Simulation summary

Q: What does HSE06 give for a neutral Ti-site vacancy (V_Ti) in orthorhombic Al3TaTi2 (Cmmm, orthorhombic) (36 atoms per supercell)?
A: The density of states N(E) averaged over approximately E_F ± 0.4 eV is 0.520 states/eV per atom.

Q: What does PBEsol give for a Se-on-S substitution (Se_S) in monoclinic InSc4S2 (P21/m, monoclinic) (substitution level 1/8)?
A: The density of states N(E) averaged over approximately E_F ± 0.4 eV is 0.642 states/eV per atom.

Q: What does SOGGA give for AuAg14Zn (Amm2)?
A: The density of states N(E) averaged over approximately E_F ± 0.4 eV is 0.259 states/eV per atom.

Q: What does r²SCAN give for an In-on-Sn substitution (In_Sn) in cubic SnPd7 (Fm-3m, cubic) (substitution level 1/4)?
A: The density of states N(E) averaged over approximately E_F ± 0.4 eV is 1.097 states/eV per atom.

Q: What does vdW-DF give for hexagonal Al5Co2 (P63/mmc, hexagonal)?
A: The density of states N(E) averaged over approximately E_F ± 0.4 eV is 0.279 states/eV per atom.

Task: estimate the HISS result for orthorhombic NiPt2Ta (F222, orthorhombic).
Answer: density of states N(E) averaged over approximately E_F ± 0.4 eV 0.263 states/eV per atom

Q: What does PBEsol give for orthorhombic Zn2NiPd3 (Cmmm, orthorhombic)?
A: The density of states N(E) averaged over approximately E_F ± 0.4 eV is 0.833 states/eV per atom, the spin polarization near E_F is -26.63 %, the G_Hill is 46.16 GPa, the E_Hill is 127.6 GPa, the largest on-site spin moment is 0.300 Bohr magnetons and the Hill-averaged Poisson ratio is 0.382.

Q: What does MS0 give for cubic trisodium nitride (Na3N) (Pm-3m, cubic)?
A: The density of states N(E) averaged over approximately E_F ± 0.4 eV is 0.643 states/eV per atom.

Q: What does mBEEF give for a Sb-on-Te substitution (Sb_Te) (site 3 of 4) in trigonal Mo2NbSe2Te4 (P3m1, trigonal) (substitution level 1/16) (remark: doubtful: the cells may differ in a second way, such as a distortion that only some of them made, so their differences needn't come from the stated change)?
A: The density of states N(E) averaged over approximately E_F ± 0.4 eV is 0.528 states/eV per atom.

Task: estimate the PBEsol result for a Mn-on-Ru substitution (Mn_Ru) in tetragonal RuMgAs (P4/nmm, tetragonal) (substitution level 1/8).
Answer: density of states N(E) averaged over approximately E_F ± 0.4 eV 0.508 states/eV per atom, spin polarization near E_F -0.35 %, total spin magnetic moment of the cell 2.074 Bohr magnetons and largest on-site spin moment 2.108 Bohr magnetons

Q: What does GAM give for the neutral Mn self-interstitial (Mn_i) in hexagonal BiMnMg14 (P-6m2, hexagonal) (32 atoms per supercell)?
A: The density of states N(E) averaged over approximately E_F ± 0.4 eV is 0.514 states/eV per atom, the spin polarization near E_F is -22.03 %, the total spin magnetic moment of the cell is 11.2 Bohr magnetons and the largest on-site spin moment is 4.120 Bohr magnetons.

Task: estimate the HSE06 result for a neutral Zn-site vacancy (V_Zn) (next to 4 Ag, 2 La and 6 Zn) in monoclinic Zn7Ag5La (C2, monoclinic) (26 atoms per supercell).
Answer: density of states N(E) averaged over approximately E_F ± 0.4 eV 0.323 states/eV per atom

Q: What does rMS-RPBEl give for trigonal In4FeTi7N4 (P-3m1, trigonal) (dopant pair: middle)?
A: The density of states N(E) averaged over approximately E_F ± 0.4 eV is 0.518 states/eV per atom, the spin polarization near E_F is -12.07 %, the total spin magnetic moment of the cell is 4.173 Bohr magnetons and the largest on-site spin moment is 2.342 Bohr magnetons.

Task: estimate the r²SCAN+SOC result for a neutral Ti-on-In antisite in Ti2Ir2In (P4/mbm) (30-atom cell).
Answer: density of states N(E) averaged over approximately E_F ± 0.4 eV 0.584 states/eV per atom

Task: estimate the HSE06 result for a neutral Mg-on-Y antisite (Mg_Y) in trigonal ZnCuIrY3Mg3 (P3, trigonal) (27 atoms per supercell).
Answer: density of states N(E) averaged over approximately E_F ± 0.4 eV 0.608 states/eV per atom

Task: estimate the r²SCAN result for a Mn-on-Sb substitution (Mn_Sb) in famatinite (Cu3SbS4) (substitution level 1/4).
Answer: density of states N(E) averaged over approximately E_F ± 0.4 eV 0.391 states/eV per atom, spin polarization near E_F 17.16 %, total spin magnetic moment of the cell 2.579 Bohr magnetons and largest on-site spin moment 3.704 Bohr magnetons